## Hf$_{6}$NbC$_{7}$ (space group R$\bar{3}$m)
r²SCAN+SOC results
density of states within about 0.4 eV of the Fermi level: 0.180 states/eV per atom

## Ca$_{2}$CoCuN$_{2}$ (space group Pmmm)
r²SCAN results
lattice constant a: 3.539 Å
lattice constant b: 3.695 Å
lattice constant c: 6.898 Å

## SnP$_{2}$O$_{6}$F$_{2}$ (space group P$\bar{3}$), 2D sheet, 1L
HSE06+D3 results
electron affinity: 3.1 eV

## CaNi4Si2 (space group P42/mnm), (001) surface, 9.0 Å film
r²SCAN results
mean distance to the nearest neighbour: 2.357 Å
distance between the film's outermost nuclei: 7.891 Å
shortest distance between two atoms: 2.232 Å

## Ag$_{5}$InF$_{8}$ (space group I$\bar{4}$), $\mathrm{F_{i}}^{0}$, pure-element reservoirs, 28-atom supercell
GGA-PBEsol results
formation energy: -0.8 eV

## Pt3Sn2SeS9 (space group Cm), sheet, 2 layers
SCAN+rVV10 results
remark: doubtful
electron affinity: 4.8 eV

## Fe$_{3}$Al (space group Fm$\bar{3}$m), $\mathrm{Ir_{Fe}}$ (next to 8 Fe), 1/24 substitution
r²SCAN+rVV10 results
remark: doubtful: it includes the strain energy of another functional's geometry
substitution energy: -0.1 eV

## C15 TiCo2 (space group Fd-3m), Ge substituting for Ti, 1 in 8
GGA-PBEsol results
density of states within about 0.4 eV of the Fermi level: 1.391 states/eV per atom
spin polarisation near the Fermi level: -6.11 %
net spin moment of the cell: 1.994 μB
largest spin moment on one atom: 0.202 μB

## In$_{4}$FeRu$_{3}$Ga$_{4}$ (space group Imm2)
GGA-PBEsol results
magnetic moment: 0.1 μB/atom

## Cd$_{6}$SSe$_{2}$Te$_{3}$ (space group Cm), $\mathrm{Hg_{Cd}}$ (site 5 of 6), 1/18 substitution
r²SCAN+D3(BJ)-ATM results
remark: doubtful: it includes the strain energy of another functional's geometry
substitution energy: 1.1 eV

## AlB$_{2}$N$_{3}$ (space group P6$_{3}$/mcm)
rVV10 results
formation energy: -1.1 eV/atom

## PuBr$_{3}$ (space group Cmcm), 2D sheet, 1L
LDA (VWN) results
largest spin moment on one atom: 4.920 μB